* stibnite diantimony trisulfide [Pnma], sodium interstitial (Na(i)): HSE06 nearest-neighbour Na–S distance, charge state +1 2.73 Å
* Ge4Se3S [P-1], interstitial Na, an ordered alloy: DD-RSH-CAM nearest-neighbour Na–S distance, charge state +1 2.51 Å